Simulation summary

formula & space group & system & functional & result \\
\hline
Al2Ga6PAs7 & Cm & - & MACE-MPA-0 (machine-learned potential) & longitudinal acoustic velocity (polycrystalline average) 5.095 km/s; transverse wave speed c_T in a polycrystalline solid 2.786 km/s; Debye temperature derived from elastic moduli 324.2 K \\
Bi2Sb2As2Se2Te7 & - & bromine atom occupying a selenium lattice site (BrSe) (6-fold site) in a sheet, 1/4 substitution & DFT (PBE) & a 4.265 Å; b 11.33 Å; distance between the outermost atomic planes 7.425 Å; doped-site bond distance d_avg, averaged over the 6 nearest neighbours 3.251 Å; change in the in-plane area per atom 2.482 % \\
Mg2SnS3 & Immm & neutral tin monovacancy (VSn), vs. pure elements, 30 atoms/cell & SevenNet-l3i5 (machine-learned potential) & E_f -0.12 eV \\
scheelite-type BaWO4 & I4_1/a & lead atom occupying a barium lattice site (PbBa), 1/4 substitution & DFT (PBE) & a 5.675 Å; length of lattice vector c 12.75 Å; doped-site bond distance d_avg, averaged over the 8 nearest neighbours 2.734 Å; change in average atomic volume -2.751 % \\
3R-WS2 & R3m & sheet, 4 layers & vdW-DF & cleavage energy 0.36 J/m² \\
Ga2Al2NAsP2 & Cm & - & MACE-MPA-0 (machine-learned potential) & average volume per atom 18.4 A^3/atom \\
YLuO3 & P3m1 & - & MACE-MPA-0 (machine-learned potential) & E_form -3.70 eV/atom \\
RhCuAl2 (010) & C2/m & d_slab = 4.3 Å & DFT (PBEsol) & work function φ 4.33 eV \\